Calculated properties

[r²SCAN] ScZr3N5 (P-1, #2): E_hull (compound itself excluded from the hull) = 16 meV per atom, cohesive energy per atom = 6.88 eV atom⁻¹
[r²SCAN] BaTi2PdAs4 (Pbcm, #57): E_hull (compound itself excluded from the hull) = 66 meV per atom, D(E_F) = 0.40 per eV per atom